Computed values

Task: estimate the AM05 result for ZrMnPt2 (I-4m2) (spins up-up-down).
Answer: density of states N(E) averaged over approximately EF ± 0.4 eV 0.656 states/eV per atom, spin polarization near the Fermi level -7.59 %, max. atomic spin moment ms 3.315 Bohr magnetons and energy relative to the ferromagnetically initialized state 81.28 meV per Mn atom

Q: What does SCAN give for trigonal Ge₅Si₁₀C (P3m1)?
A: The density of states N(E) averaged over approximately EF ± 0.4 eV is 0.057 states/eV per atom.

Task: estimate the GGA-PBEsol result for BiNb2Te3 (P-3m1) (on the lattice of BiSb2Te3) (remark: doubtful: a control may not isolate what it is meant to, or may not be quite as described).
Answer: density of states N(E) averaged over approximately EF ± 0.4 eV 0.565 states/eV per atom

Task: estimate the r2SCAN meta-GGA result for orthorhombic NbNi₂CoAl₂ (Pmma).
Answer: density of states N(E) averaged over approximately EF ± 0.4 eV 0.625 states/eV per atom

Q: What does GGA-PBEsol give for gamma-Ti₃O₅ (-2.4% uniaxial strain along [100])?
A: The density of states N(E) averaged over approximately EF ± 0.4 eV is 0.673 states/eV per atom, the E_strain is 3.044 meV per atom and the axial stress under uniaxial loading (tensile positive) is -3.806 GPa.

Q: What does r2SCAN meta-GGA give for Pt2PdFe9 (P4/mmm) (-1.5% uniaxial strain along [001], other dimensions held)?
A: The density of states N(E) averaged over approximately EF ± 0.4 eV is 0.845 states/eV per atom, the spin polarization near the Fermi level is -68.36 % and the max. atomic spin moment ms is 2.962 Bohr magnetons.

Q: What does HSE06 hybrid DFT give for orthorhombic Al₆PSb₅ (Pmmm) (at 6 GPa)?
A: The density of states N(E) averaged over approximately EF ± 0.4 eV is 0.377 states/eV per atom.

Task: estimate the GGA-PBEsol result for Mn3Zn11 (Immm) (-3% biaxial strain in the (001) plane, other dimensions held).
Answer: density of states N(E) averaged over approximately EF ± 0.4 eV 0.508 states/eV per atom, spin polarization near the Fermi level -22.70 %, max. atomic spin moment ms 3.066 Bohr magnetons, E_strain 19.53 meV per atom and average in-plane normal stress (+ tensile, − compressive) -8.195 GPa

Q: What does r2SCAN meta-GGA give for Nb3AlN2 (P63/mmc) (-3% biaxial strain in the (0001) plane, other dimensions held)?
A: The density of states N(E) averaged over approximately EF ± 0.4 eV is 0.597 states/eV per atom, the E_strain is 34.06 meV per atom and the average in-plane normal stress (+ tensile, − compressive) is -11.16 GPa.

Task: estimate the BLYP result for monoclinic Ag₅BiO₅ (C2/m) (+1.6% biaxial strain in the (001) plane, other dimensions held).
Answer: density of states N(E) averaged over approximately EF ± 0.4 eV 0.393 states/eV per atom

Task: estimate the r2SCAN+SOC result for orthorhombic Ti₅NbIr₆ (Immm).
Answer: density of states N(E) averaged over approximately EF ± 0.4 eV 0.570 states/eV per atom

Q: What does HSE06 hybrid DFT give for orthorhombic BaCaPb₄ (Pnma) (+4.5% biaxial strain in the (010) plane, other dimensions held)?
A: The density of states N(E) averaged over approximately EF ± 0.4 eV is 0.457 states/eV per atom, the E_strain is 27.14 meV per atom and the average in-plane normal stress (+ tensile, − compressive) is 2.408 GPa.

Q: What does WC give for orthorhombic NbIrSi (Pnma)?
A: The density of states N(E) averaged over approximately EF ± 0.4 eV is 0.400 states/eV per atom.

Q: What does GGA-PBEsol give for Ni4Cu5Sn3 (P3m1)?
A: The density of states N(E) averaged over approximately EF ± 0.4 eV is 0.462 states/eV per atom.

Q: What does r2SCAN meta-GGA give for orthorhombic Pd₆AlSn (Amm2)?
A: The density of states N(E) averaged over approximately EF ± 0.4 eV is 0.611 states/eV per atom.

Q: What does r2SCAN+D3(BJ) give for HfTiTe4 (P2/c)?
A: The density of states N(E) averaged over approximately EF ± 0.4 eV is 0.395 states/eV per atom and the E − E(P2/m ordering) is -0.504 meV per atom.

Task: estimate the GGA-PBEsol result for tetragonal Ca₂CrO₄ (I4/mmm) (no spin).
Answer: density of states N(E) averaged over approximately EF ± 0.4 eV 0.468 states/eV per atom and energy relative to the FM-initialized state 240.2 meV per Cr atom

Q: What does DFT-LDA give for CdPd5Zn2 (P42/mmc)?
A: The density of states N(E) averaged over approximately EF ± 0.4 eV is 0.359 states/eV per atom.

Q: What does GGA-PBEsol give for Fe13Ge3 (Pm-3m) (-0.75% biaxial strain in the (001) plane)?
A: The density of states N(E) averaged over approximately EF ± 0.4 eV is 0.976 states/eV per atom, the spin polarization near the Fermi level is -0.12 %, the max. atomic spin moment ms is 2.482 Bohr magnetons, the E_strain is 0.605 meV per atom and the average in-plane normal stress (+ tensile, − compressive) is -1.167 GPa.

Task: estimate the DFT-LDA result for beta-Cu₂As₂O₇ (remark: doubtful: the run may have ended in a false, metastable or unconverged electronic or spin state).
Answer: density of states N(E) averaged over approximately EF ± 0.4 eV 0.396 states/eV per atom and max. atomic spin moment ms 0.002 Bohr magnetons

Q: What does WC give for hexagonal Nb₂NiAl₃ (P6₃/mmc)?
A: The density of states N(E) averaged over approximately EF ± 0.4 eV is 0.503 states/eV per atom.

Task: estimate the r2SCAN meta-GGA result for monoclinic In₄GaAlN₃As₃ (Cm).
Answer: density of states N(E) averaged over approximately EF ± 0.4 eV 0.144 states/eV per atom

Q: What does TM give for Ni9Al2Si (P4/mmm) (at 6 GPa)?
A: The density of states N(E) averaged over approximately EF ± 0.4 eV is 0.886 states/eV per atom.

Q: What does GGA-PBEsol give for orthorhombic Al₆N₃P₂As (Pmm2)?
A: The density of states N(E) averaged over approximately EF ± 0.4 eV is 0.150 states/eV per atom.

Task: estimate the optB88-vdW result for orthorhombic Au₂Cu (Cmmm).
Answer: density of states N(E) averaged over approximately EF ± 0.4 eV 0.274 states/eV per atom

Task: estimate the DFT-LDA result for Mn2Ga3 (P-3m1) (spins ferromagnetic).
Answer: density of states N(E) averaged over approximately EF ± 0.4 eV 0.763 states/eV per atom, spin polarization near the Fermi level 21.39 % and max. atomic spin moment ms 1.483 Bohr magnetons

Task: estimate the vdW-DF-cx result for SrPbSi (Pnma).
Answer: density of states N(E) averaged over approximately EF ± 0.4 eV 0.521 states/eV per atom

Q: What does r2SCAN meta-GGA give for monoclinic Ti₈CdCu₃ (C2/m) (-1.2% uniaxial strain along [001])?
A: The density of states N(E) averaged over approximately EF ± 0.4 eV is 0.771 states/eV per atom, the E_strain is 0.674 meV per atom and the axial stress under uniaxial loading (tensile positive) is -1.004 GPa.

Q: What does WC give for monoclinic La₄CuO₇ (C2/m) (-0.8% uniaxial strain along [100])?
A: The density of states N(E) averaged over approximately EF ± 0.4 eV is 0.063 states/eV per atom.

Task: estimate the r2SCAN+D3(BJ) result for rhombohedral OsAs₆O₁₂ (R3̄).
Answer: density of states N(E) averaged over approximately EF ± 0.4 eV 0.158 states/eV per atom, spin polarization near the Fermi level 96.15 % and max. atomic spin moment ms 1.420 Bohr magnetons

Q: What does r2SCAN meta-GGA give for cubic CoPt₇ (Fm3̄m) (spins alternating (111) planes)?
A: The density of states N(E) averaged over approximately EF ± 0.4 eV is 1.026 states/eV per atom and the max. atomic spin moment ms is 2.380 Bohr magnetons.

Q: What does r2SCAN meta-GGA give for HfTaNb2S8 (C2/m) (+3% biaxial strain in the (100) plane)?
A: The density of states N(E) averaged over approximately EF ± 0.4 eV is 0.419 states/eV per atom.